Calculated properties

compound & space group & system & theory & remark & result \\
\hline
rhombohedral lutetium scandium aluminum oxide (LuSc2AlO6) & R3, no. 146 & - & r2SCAN+D3(BJ)-ATM & - & average ε_∞ 4.063; long-wavelength index of refraction (isotropic average) 2.016; n_e − n_o -0.066 \\
triclinic CdIn2SeTe3 & P1, no. 1 & - & DFT-r2SCAN & - & average ε_∞ 7.863; long-wavelength index of refraction (isotropic average) 2.804 \\
orthorhombic indium aluminum antimonide (InAl3Sb4) & Pmm2, no. 25 & uniaxial strain ε = +0.8% along [100] & DFT-PBEsol & doubtful & average ε_∞ 13.11; long-wavelength index of refraction (isotropic average) 3.621 \\
SrCa3N2F2 & R-3m & - & DFT-r2SCAN & - & average ε_∞ 4.083; long-wavelength index of refraction (isotropic average) 2.021; n_e − n_o 0.001 \\